* K4W3O10 (I4/mmm): r²SCAN shear modulus 75 GPa, Young's modulus 189 GPa
* Al2W3N6 (P63/mcm): r2SCAN, quasi-harmonic to first order thermal expansion along c at 300 K by r2SCAN 5.1 10⁻⁶/K